Q: What does r2SCAN on r2SCAN+rVV10 geometries give for a surface Ti atom (bonded to 5 O, and to I of the adsorbate; 0.6 Å below the adsorbate-free surface's top heavy atom) beside reacted SiH2I2 (split into H2ISi (on O and Ti) and I (on Ti)) on bare anatase-phase TiO₂ (101) substrate (coverage 0.86 × 10¹⁴ cm⁻²) (remark: other products may be lower)?
A: The Q_Bader of Ti (ground state) is 2.23 e and the Q_Bader of Ti (final state, incl. core-hole charge) is 1.97 e.